Simulation summary

Compound	System	Method	Remark	Result
antipolar o-ZrO2 (Pbca) with 3.12% of cation sites occupied by Sc and 3.12% by Nb	unstressed, disorder represented by a single Zr30ScNbO64 quasirandom cell	r2SCAN+rVV10	-	volume per cation site 33.50 Å³
Ga,F-codoped polar orthorhombic ZrO2 (Pca2₁) with Ga on 12.5% of cation sites and F on 6.25% of anion sites	stress-free, single Zr28Ga4O60F4 special quasirandom structure, lowest-barrier path found without constraints for polarization reversal in 32 formula units	r2SCAN+rVV10	-	volume per cation site (at the transition state) 33.95 Å³; calculated band gap (at the transition state) 4.44 eV
wurtzite AlN with Sc on 16.7% of the cation sites	(0001) film at +2% biaxial strain, one quasi-random Al40Sc8N48 cell	r2SCAN+rVV10	-	volume per cation site 22.33 Å³; c/a ratio 1.511; mean internal parameter u 0.3958; mean in-plane stress (positive if tensile) 7.1 GPa
Pca2_1 Hf0.5Zr0.5O2:(Al,Si) with 6.25% Al and 3.12% Si on the cation sublattice and 1.56% charge-compensating V_O on the O sublattice	fully relaxed, one Zr15Hf14Al2SiO63 SQS, uniform shift-across (SA) switching path through Pbcm, O passing through the cation planes	r2SCAN+rVV10	the polar phase is strongly distorted	volume per cation site (at the transition state) 32.54 Å³; calculated band gap (at the transition state) 4.00 eV
halite-type AlN with gallium replacing 50% of the host cations	unstressed, disorder represented by a single Al24Ga24N48 quasirandom cell	r2SCAN+rVV10	-	volume per cation site 17.57 Å³
monoclinic (P21/c) ZrO2 with Ti on 6.25% of the cation sites	clamped to the polar phase's (111) plane at +2% biaxial strain, in its own lowest orientation, one quasi-random Zr30Ti2O64 cell	r2SCAN+rVV10	-	volume per cation site 33.62 Å³; mean in-plane stress (positive if tensile) -1.7 GPa
t-HfO2:Er (P42/nmc) with 6.25% Er on the cation sublattice and 1.56% charge-compensating V_O on the O sublattice	epitaxially strained to the (111) plane of the polar phase at 0% biaxial strain, in its own lowest-energy orientation, single Hf30Er2O63 SQS	r2SCAN+rVV10	the tetragonal cell is distorted, and is tetragonal only on average	volume per cation site 33.28 Å³; mean in-plane stress (positive if tensile) 0.5 GPa
polar orthorhombic (Pca21) ZrO2 with uncompensated vacancies on 1.56% of the O sites	(111) film at -2% biaxial strain, Zr32O63 cell	r2SCAN+rVV10	-	volume per cation site 33.03 Å³; mean polar displacement of the anions from their fluorite sites 0.314 Å; mean in-plane stress (positive if tensile) -8.3 GPa
wurtzite GaN doped with 33.3% Sc on the cation sites, with the dopants aligned in continuous columns along the c axis	zero stress, Ga32Sc16N48 supercell, homogeneous polarization switching via the layered hexagonal phase	r2SCAN+rVV10	-	volume per cation site (at the transition state) 23.41 Å³; c/a ratio (at the transition state) 1.314; calculated band gap (at the transition state) 1.90 eV
vacancy-compensated Mg-doped HfO2 in the antipolar Pbca structure, 3.12% Mg on cation sites, 1.56% V_O on O sites	unstressed, disorder represented by a single Hf31MgO63 quasirandom cell	r2SCAN+rVV10	-	volume per cation site 32.89 Å³
polar orthorhombic (Pca21) HfO2 with 25% Zr on the cation sites, the dopants filling adjacent cation planes in turn, normal to the b axis	stress-free conditions, Hf24Zr8O64 computational cell, 32 formula units reversing polarization by the lowest-barrier unconstrained path located	r2SCAN+rVV10	-	volume per cation site (at the transition state) 33.04 Å³; calculated band gap (at the transition state) 4.66 eV
Hf0.25Zr0.75O2 in the polar orthorhombic phase (space group Pca2_1, No. 29) with uncompensated V_O on 1.56% of O sites	unstressed, disorder represented by a single Zr24Hf8O63 quasirandom cell	r2SCAN+rVV10	-	volume per cation site 33.63 Å³; mean polar displacement of the anions from their fluorite sites 0.297 Å